According to Stillinger-Weber (force field), Cd7S4Te3 (space group Imm2) has a compression modulus of 51 GPa. At the r2SCAN level, Cd5S2Se3 (space group Imm2) shows a minimum optical phonon frequency ω_min at the Γ point (imaginary modes negative) of 34.23 cm-1, a direction-averaged lattice contribution to the thermal conductivity at room temperature of 7.717 W/(m·K) and a mean phonon thermal conductivity κph at room temperature, excluding phonon-isotope scattering of 7.925 W/(m·K).